Computed values

Calculations on Y2TiMnSi2 (P-4m2) with r2SCAN yield an interband imaginary permittivity ε″ at 0.5 eV of 25, an interband imaginary permittivity ε″ at 0.75 eV of 27, an interband imaginary permittivity ε″ at 1 eV of 19, an interband imaginary permittivity ε″ at 1.25 eV of 20, an interband imaginary permittivity ε″ at 1.5 eV of 18 and an interband imaginary permittivity ε″ at 2 eV of 15.

With r2SCAN, we obtain for CaHf2ZrN4 (Imma) an interband imaginary permittivity ε″ at 0.5 eV of 22, an interband imaginary permittivity ε″ at 0.75 eV of 7.2, an interband imaginary permittivity ε″ at 1 eV of 4.8, an interband imaginary permittivity ε″ at 1.25 eV of 2.4, an interband imaginary permittivity ε″ at 1.5 eV of 1.6 and an interband imaginary permittivity ε″ at 2 eV of 2.2.

With r2SCAN, we obtain for Y3Ru4Ga4 (I-43m) an interband imaginary permittivity ε″ at 3 eV of 17 and an interband imaginary permittivity ε″ at 5 eV of 6.9.

With r2SCAN, we obtain for MgV4Ru5 (P4/mmm) an interband imaginary permittivity ε″ at 0.5 eV of 66, an interband imaginary permittivity ε″ at 0.75 eV of 50, an interband imaginary permittivity ε″ at 1 eV of 34, an interband imaginary permittivity ε″ at 1.25 eV of 33, an interband imaginary permittivity ε″ at 1.5 eV of 41 and an interband imaginary permittivity ε″ at 2 eV of 42.

With r²SCAN+rVV10, we obtain for ordered CoSe1.5S0.5 (C2/m) an interband imaginary permittivity ε″ at 3 eV of 11 and an interband imaginary permittivity ε″ at 5 eV of 5.6.

Calculations on Y4SnC2Bi (P-6m2) with r2SCAN yield an interband imaginary permittivity ε″ at 0.5 eV of 7.5, an interband imaginary permittivity ε″ at 0.75 eV of 28, an interband imaginary permittivity ε″ at 1 eV of 9.8, an interband imaginary permittivity ε″ at 1.25 eV of 16, an interband imaginary permittivity ε″ at 1.5 eV of 19 and an interband imaginary permittivity ε″ at 2 eV of 14.

Calculations on Sc3IrPd2Al3 (P-62m) with r2SCAN yield an interband imaginary permittivity ε″ at 3 eV of 12 and an interband imaginary permittivity ε″ at 5 eV of 8.1.

Calculations on MgInSn4 (P2_1/c) with r2SCAN yield an interband imaginary permittivity ε″ at 3 eV of 8.8 and an interband imaginary permittivity ε″ at 5 eV of 1.9.